r2SCAN gives Mg3TiPt4 in No. 123 a CIELAB lightness L* of 82, a CIELAB red-green coordinate a* of 3, a CIELAB yellow-blue coordinate b* of 3 and a CIE 1976 a,b chroma of 4.

r2SCAN gives Cu3Au2Zn2 in No. 12 an ε_2^inter(3 eV) of 7.7 and an ε_2^inter(5 eV) of 5.1.

HSE06 gives Li6IrO6 in No. 148 a calculated energy gap of 2.27 eV.

r2SCAN predicts that Li8Pr7Ge10 in No. 65 has a bulk modulus B of 63 GPa.

r²SCAN+rVV10 gives Y6SiTe5 in No. 12 a zz component of the Si electric-field-gradient tensor in its principal axis system of -0.12 ×10²¹ V/m² and a quadrupole asymmetry parameter for silicon of 0.86.

r2SCAN gives alpha-Zr a Drude plasma energy ħΩ_p of 4.02 eV, a √⟨v_F²⟩ of 4.43 ×10⁵ m/s, a ρλ of 14.6 ×10⁻¹⁶ Ω m², a minimum plasma frequency of 3.95 eV, a maximum plasma frequency of 4.15 eV and a ρ × λ (best axis) of 12.3 ×10⁻¹⁶ Ω m².

r2SCAN gives YbGa4 in No. 139 a wavelength of the reflectance dip of 670 nm and a reflectance at the dip of 56 %.

r2SCAN predicts that CrCu7 in No. 225 has an average Cr Bader charge of 0.72 e and an average Cu Bader charge of -0.10 e.

r2SCAN gives the 193Ir Mössbauer spectrum of La2RuIrIn4 in No. 38 an isomer shift at Ir nuclei with respect to a metallic Ir absorber of 0.40 mm/s.

r2SCAN gives CrNi9Zn2 in No. 123 an elastic constant C11 of 267 GPa, an elastic constant C12 of 158 GPa, an elastic constant C13 of 158 GPa, an elastic constant C33 of 265 GPa, an elastic constant C44 of 136 GPa and an elastic constant C66 of 137 GPa.

r²SCAN+rVV10 predicts that La8Bi3Sb3 in No. 5 has an occupation n_6p per Bi atom of 3.6, a centroid of the occupied Bi 6p PDOS (E_F = 0) of -2.46 eV, an occupation n_5s per Sb atom of 1.5, a centroid of the occupied Sb 5s PDOS (E_F = 0) of -9.32 eV, an occupation n_5p per Sb atom of 3.6 and a centroid of the occupied Sb 5p PDOS (E_F = 0) of -2.60 eV.

r2SCAN gives ordered Hf1.5Zr0.5Ni in No. 42 a bulk modulus B of 136 GPa.